{"compound": "baddeleyite-type hafnia", "system": "O vacancy adjacent to In substituting for Hf, on the O site with 3 Hf neighbours at a mean 2.08 Å, net spin 1 μB at charge 0 and 0 μB at charge -1", "method": "r2SCAN", "remark": "one charge is never the lowest (negative U)", "generalised configuration coordinate offset ΔQ between the 0 and -1 charge states [amu^½ Å]": 6.83, "max. atomic displacement, 0/-1 [Å]": 0.61}
{"compound": "diamond-cubic germanium", "space_group": "Fd-3m, no. 227", "system": "Mn in an interstitial position, net spin 5 μB at charge +2 and 4 μB at charge +1", "method": "DD-r2SCAN", "generalised configuration coordinate offset ΔQ between the +2 and +1 charge states [amu^½ Å]": 1.70, "max. atomic displacement, +2/+1 [Å]": 0.08}
{"compound": "diamond cubic silicon", "system": "Na in an interstitial position adjacent to a substitutional Pt dopant, net spin 1 μB at charge +2 and 0 μB at charge +1", "method": "r2SCAN", "remark": "the spin is unsure; the pair isn't bound at some charges; one charge would lose its carrier to a band", "generalised configuration coordinate offset ΔQ between the +2 and +1 charge states [amu^½ Å]": 2.02, "max. atomic displacement, +2/+1 [Å]": 0.13}
{"compound": "4H-SiC", "space_group": "P63mc", "system": "interstitial Au, net spin 1 μB at charge 0 and 0 μB at charge -1, in a metastable form at charge 0", "method": "HSE06", "remark": "one charge is never the lowest (negative U)", "generalised configuration coordinate offset ΔQ between the 0 and -1 charge states [amu^½ Å]": 1.52, "max. atomic displacement, 0/-1 [Å]": 0.12}
{"compound": "β-silicon nitride", "system": "P substituting for Si, net spin 0 μB at charge +1 and 1 μB at charge 0", "method": "DD-r2SCAN", "remark": "one charge is never the lowest (negative U)", "generalised configuration coordinate offset ΔQ between the +1 and 0 charge states [amu^½ Å]": 2.02, "max. atomic displacement, +1/0 [Å]": 0.24}
{"compound": "wurtzite gallium(III) nitride", "space_group": "P63mc, no. 186", "system": "N-on-Ga antisite defect, net spin 0 μB at charge 0 and 1 μB at charge -1, in a metastable form at charge 0", "method": "HISS", "generalised configuration coordinate offset ΔQ between the 0 and -1 charge states [amu^½ Å]": 2.32, "max. atomic displacement, 0/-1 [Å]": 0.28}
{"compound": "quartz (silicon dioxide)", "space_group": "P3221, no. 154", "system": "P substituting for O, net spin 2 μB at charge +1 and 1 μB at charge 0", "method": "DD-r2SCAN", "remark": "the spin is unsure", "generalised configuration coordinate offset ΔQ between the +1 and 0 charge states [amu^½ Å]": 2.93, "max. atomic displacement, +1/0 [Å]": 0.25}
{"compound": "monoclinic ZrO2", "space_group": "P21/c", "system": "Ru on Zr's site, net spin 1 μB at charge -3 and 0 μB at charge -4, in a metastable form at charge -3", "method": "HSE06", "remark": "one charge is never the lowest (negative U)", "generalised configuration coordinate offset ΔQ between the -3 and -4 charge states [amu^½ Å]": 7.95, "max. atomic displacement, -3/-4 [Å]": 0.97}